Task: estimate the RPBE ΔSCF on r2SCAN+rVV10 geometries result for a Mo atom (in Cl4Mo; bonded to 4 Cl, and to 2 O of the surface) of reacted MoCl5 (split into Cl4Mo (on Mo and O) and Cl (on Mo)) on Mo(110), with half a layer of O in threefold hollows (2×1) (coverage 0.89 per nm²) (remark: its lab check passed, but had no case like this; other products may be lower; about the mean of a spin-split line; less sure for a transition metal in a compound).
Answer: binding energy of the Mo 3d5/2 photoemission line (zero at the Fermi level, calibrated using one measured line) 228.72 eV and Mo 3d5/2 chemical shift referenced to the substrate's own Mo 3d5/2 line 0.82 eV